Simulation summary

Formula  Symmetry  Method  Result
Sc3Zn4Sn2  P-62m  r2SCAN  density ρ 6.161 g cm⁻³; mean nearest-neighbour (NN) spacing 2.719 angstrom; unit cell dimension a 6.813 angstrom; cell length c 4.249 angstrom; mean interatomic distance between tin and its 9 nearest neighbouring atoms 2.869 angstrom
MgCuAgGeO4  I-4  r2SCAN  density ρ 5.440 g cm⁻³; mean nearest-neighbour (NN) spacing 1.910 angstrom; unit cell dimension a 4.953 angstrom; cell length c 8.269 angstrom; mean interatomic distance between silver and its 4 nearest neighbouring atoms 2.357 angstrom; mean interatomic distance between copper and its 4 nearest neighbouring atoms 2.135 angstrom
Hf3ZrCl8  Cm  rVV10  density ρ 5.825 g cm⁻³; mean nearest-neighbour (NN) spacing 2.614 angstrom; unit cell dimension a 11.67 angstrom; cell parameter along the b axis 6.762 angstrom; cell length c 7.180 angstrom; β (conventional cell) 113.7 °
Lu5ScSe4S4  P1  r2SCAN  density ρ 6.941 g cm⁻³; mean nearest-neighbour (NN) spacing 2.698 angstrom; unit cell dimension a 6.637 angstrom; cell parameter along the b axis 7.691 angstrom; cell length c 7.784 angstrom; mean interatomic distance between scandium and its 6 nearest neighbouring atoms 2.697 angstrom
PbGe3Sn8S8Te2Se2  Cm  r2SCAN  density ρ 5.183 g cm⁻³; mean nearest-neighbour (NN) spacing 2.640 angstrom; unit cell dimension a 6.072 angstrom; cell parameter along the b axis 17.99 angstrom; cell length c 11.99 angstrom; β (conventional cell) 90.66 °
Zr4Ti3SnO16  Pmm2  HSE06  density ρ 5.190 g cm⁻³; mean nearest-neighbour (NN) spacing 2.018 angstrom; unit cell dimension a 3.138 angstrom; cell parameter along the b axis 6.719 angstrom; cell length c 13.40 angstrom; mean interatomic distance between titanium and its 6 nearest neighbouring atoms 2.005 angstrom
La2Ir2AlGa2  Cm  r2SCAN  density ρ 9.463 g cm⁻³; mean nearest-neighbour (NN) spacing 2.710 angstrom; unit cell dimension a 10.74 angstrom; cell parameter along the b axis 4.150 angstrom; cell length c 7.353 angstrom; β (conventional cell) 117.5 °
Cd5Se3Te2  Imm2  HSE06  density ρ 5.575 g cm⁻³; mean nearest-neighbour (NN) spacing 2.696 angstrom; unit cell dimension a 4.463 angstrom; cell parameter along the b axis 22.35 angstrom; cell length c 6.295 angstrom; mean interatomic distance between selenium and its 4 nearest neighbouring atoms 2.678 angstrom
Sn6Te7S2  P1  r2SCAN+rVV10  density ρ 6.143 g cm⁻³; mean nearest-neighbour (NN) spacing 2.845 angstrom; unit cell dimension a 7.211 angstrom; cell parameter along the b axis 7.227 angstrom; cell length c 10.21 angstrom; mean interatomic distance between tellurium and its 3 nearest neighbouring atoms 2.986 angstrom
Nb12Fe2PdRu  Fm-3  r2SCAN  density ρ 8.938 g cm⁻³; mean nearest-neighbour (NN) spacing 2.606 angstrom; unit cell dimension a 10.21 angstrom; mean interatomic distance between ruthenium and its 12 nearest neighbouring atoms 2.843 angstrom; mean interatomic distance between palladium and its 12 nearest neighbouring atoms 2.881 angstrom
Nb5Co5RuPt  Imm2  r2SCAN  density ρ 10.07 g cm⁻³; mean nearest-neighbour (NN) spacing 2.578 angstrom; unit cell dimension a 4.314 angstrom; cell parameter along the b axis 12.73 angstrom; cell length c 6.338 angstrom; mean interatomic distance between ruthenium and its 13 nearest neighbouring atoms 2.807 angstrom
ordered Sr2PtCd3Al0.5Ga3.5  I-42m  r2SCAN  density ρ 7.065 g cm⁻³; mean nearest-neighbour (NN) spacing 2.821 angstrom; unit cell dimension a 6.398 angstrom; cell length c 22.16 angstrom; mean interatomic distance between gallium and its 4 nearest neighbouring atoms 2.667 angstrom; mean interatomic distance between aluminum and its 4 nearest neighbouring atoms 2.749 angstrom
AgGaSeSO8  Cm  r2SCAN  density ρ 4.504 g cm⁻³; mean nearest-neighbour (NN) spacing 1.661 angstrom; unit cell dimension a 8.009 angstrom; cell parameter along the b axis 5.288 angstrom; cell length c 7.258 angstrom; mean interatomic distance between selenium and its 4 nearest neighbouring atoms 1.653 angstrom
Sr5V4O15  P-3m1  HSE06  density ρ 5.168 g cm⁻³; mean nearest-neighbour (NN) spacing 1.962 angstrom; unit cell dimension a 5.423 angstrom; cell length c 11.12 angstrom; mean interatomic distance between vanadium and its 3 nearest neighbouring atoms 1.735 angstrom
ordered La2TiN2Te1.5S0.5  Amm2  HSE06  density ρ 6.410 g cm⁻³; mean nearest-neighbour (NN) spacing 2.475 angstrom; unit cell dimension a 5.837 angstrom; cell parameter along the b axis 5.834 angstrom; cell length c 17.07 angstrom; avg. NN distance (S) 2.419 angstrom
Al2Te5  Cmc2_1  r2SCAN+rVV10  density ρ 4.976 g cm⁻³; mean nearest-neighbour (NN) spacing 2.668 angstrom; unit cell dimension a 4.171 angstrom; cell parameter along the b axis 16.03 angstrom; cell length c 13.82 angstrom; mean interatomic distance between aluminum and its 4 nearest neighbouring atoms 2.656 angstrom